Relaxed structures from a DFT study of the aqueous cleavage of the Si-P bond of SiH2(OH)-PH2 (a cluster model of phosphorus-doped silicon) by water (helped by NH3); 3 further explicit waters

They can include metastable forms and fragments. Learned potentials proposed many of the starting structures.

The reactants' complex (16 H, 1 N, 5 O, 1 P and 1 Si atoms, singlet), relaxed in B3LYP-D4 in a continuum of water:
24
pbc="F F F"
O 0.015 1.14 -0.105
Si -0.517 2.635 0.17
P -2.44 2.771 1.391
O -0.032 -2.593 -1.283
N -1.247 -1.035 0.785
O 0.163 -0.071 -2.451
O 2.19 0.114 0.969
O 2.273 -2.517 0.255
H -0.935 -1.763 0.105
H -0.82 3.376 -1.092
H 0.47 3.462 0.93
H -3.151 1.802 0.629
H -2.026 1.851 2.394
H 0.032 -1.755 -1.8
H 0.825 -2.64 -0.797
H -2.268 -0.95 0.766
H -0.788 -0.111 0.49
H -0.951 -1.295 1.731
H 0.081 0.45 -1.596
H -0.607 0.185 -2.98
H 2.951 0.625 0.657
H 1.386 0.552 0.552
H 3.103 -2.68 -0.217
H 2.297 -1.554 0.498

The products' complex (16 H, 1 N, 5 O, 1 P and 1 Si atoms, singlet), relaxed in B3LYP-D4 in a continuum of water:
24
pbc="F F F"
O 0.65 0.5 -1.212
Si 0.618 -0.683 -2.295
P -1.323 -2.37 0.856
O -0.875 -1.425 -2.418
N 1.658 0.287 1.233
O 1.402 3.008 -1.676
O -1.618 1.262 -0.053
O -0.786 1.014 2.535
H 1.308 0.338 0.214
H 0.866 -0.213 -3.686
H 1.623 -1.736 -1.958
H -1.571 -3.655 1.403
H -0.108 -2.158 1.554
H -2.292 0.603 -0.281
H -1.204 -1.808 -1.581
H -2.136 -1.666 1.78
H 2.427 0.947 1.382
H 0.858 0.528 1.857
H 1.985 -0.66 1.449
H 1.105 2.065 -1.528
H -1.206 0.23 2.92
H -0.791 0.959 -0.533
H -1.185 1.096 1.63
H 0.595 3.536 -1.592

An intermediate (16 H, 1 N, 5 O, 1 P and 1 Si atoms, singlet), relaxed in B3LYP-D4 in a continuum of water:
24
pbc="F F F"
O 0.379 1.228 -0.579
Si 0.953 0.202 -1.815
P 2.102 2.031 -2.992
O 0.092 -1.145 -0.961
N 0.113 0.49 2.107
O 1.152 -2.054 1.359
O -2.496 -0.654 -0.363
O -2.672 -0.051 2.282
H 2.11 -2.141 1.25
H 2.284 -0.466 -1.692
H 0.188 -0.03 -3.078
H 1.08 3.024 -3.059
H 2.802 2.672 -1.927
H 0.667 2.144 -0.702
H 0.08 -1.94 -1.515
H 0.208 0.879 1.14
H 0.601 -0.428 2.108
H -0.899 0.338 2.314
H 0.814 -1.759 0.47
H 0.531 1.124 2.794
H -2.995 -1.426 -0.667
H -1.545 -0.851 -0.589
H -2.869 -0.855 2.785
H -2.678 -0.332 1.33

An intermediate (16 H, 1 N, 5 O, 1 P and 1 Si atoms, singlet), relaxed in B3LYP-D4 in a continuum of water:
24
pbc="F F F"
O -0.832 -1.021 1.838
Si 0.044 0.189 2.538
P 0.645 -2.458 -0.54
O 2.484 1.231 -0.134
N -1.166 1.438 -0.94
O 0.392 1.419 1.495
O -2.962 -0.475 0.134
O 1.061 0.204 -2.253
H -0.341 -1.597 1.148
H -0.815 0.755 3.597
H 1.315 -0.356 3.074
H 1.781 -3.236 -0.173
H -0.104 -3.569 -1.027
H 2.886 2.088 -0.344
H -3.122 -1.284 -0.376
H -1.911 0.738 -0.726
H -0.689 1.665 -0.047
H -1.575 2.281 -1.353
H -0.458 1.026 -1.582
H 1.219 1.363 0.932
H -2.28 -0.727 0.8
H 0.994 -0.739 -1.914
H 1.369 0.141 -3.171
H 2.065 0.923 -0.975
